Simulation summary

La$_3$LiGeS$_7$ (P6$_3$) | r2SCAN meta-GGA | elastic constant (C11): 106 GPa | elastic constant (C12): 38.0 GPa | elastic constant (C13): 47.2 GPa | elastic constant (C33): 96.4 GPa | elastic constant (C44): 38.7 GPa
IrSbSe (P21/c) | r2SCAN meta-GGA | nearest neighbours (Ir–Se): 2.53 Å | nearest neighbours (Ir–Sb): 2.59 Å